Calculated properties

Q: What does ωB97M(2) with measured sublimation enthalpies give for the reaction Ru(C2H5)Cp(CO)2(g) + (CH3)3CNH2(g) → Ru(s) + 5 C2H4(g) + HCN(g) + 2 CO(g) (remark: the same calculation in ωB97M-V missed its lab check)?
A: The 298 K reaction enthalpy is 5.90 eV.

Q: What does CCSD(T) with measured sublimation enthalpies give for the reaction MoCl4(g) + 2 chd(g) → Mo(s) + 2 C6H6(g) + 4 HCl(g) (chd: 1,3-cyclohexadiene)?
A: The 298 K reaction enthalpy is -1.08 eV.

Q: What does ωB97M-V with measured sublimation enthalpies give for the reaction Rh(CH2CHCH2)(CO)2(g) + 17/4 O2(g) → Rh(s) + 3 CO2(g) + 2 CO(g) + 5/2 H2O(g) (remark: this method missed its lab check)?
A: The 298 K reaction enthalpy is -18.72 eV.

Task: estimate the ωB97M-V with measured sublimation enthalpies and rev-vdW-DF2's formation energy of the solid result for the reaction Ti(N(CH3)2)3Cp(g) + Al(CH3)3(g) → TiAl(s) + 15/4 C2H4(g) + 3 HCN(g) + 7/2 CH4(g) (remark: this method missed its lab check).
Answer: 298 K reaction enthalpy 4.53 eV

Q: What does CCSD(T) with measured sublimation enthalpies and rev-vdW-DF2's formation energy of the solid give for the reaction PtCl2(CO)2(g) + 3 SiH2Cl2(g) → PtSi(s) + 2 SiCl4(g) + 2 CO(g) + 3 H2(g)?
A: The 298 K reaction enthalpy is -2.96 eV.

Task: estimate the CCSD(T) with measured sublimation enthalpies result for the reaction IrF6(g) + B2H6(g) → Ir(s) + 2 BF3(g) + 3 H2(g).
Answer: 298 K reaction enthalpy -14.66 eV

Task: estimate the ωB97M(2) with measured sublimation enthalpies and rev-vdW-DF2's formation energy of the solid result for the reaction 2/3 Ru3(CO)12(g) + 6 SiH2I2(g) → Ru2Si3(s) + 3 SiI4(g) + 8 CO(g) + 6 H2(g) (remark: the same calculation in ωB97M-V missed its lab check).
Answer: 298 K reaction enthalpy 1.46 eV

Q: What does ωB97M-V with measured sublimation enthalpies and rev-vdW-DF2's formation energy of the solid give for the reaction TiCl4(g) + 4 SiH4(g) → TiSi2(s) + 2 SiCl2(g) + 8 H2(g) (remark: this method missed its lab check)?
A: The 298 K reaction enthalpy is 1.37 eV.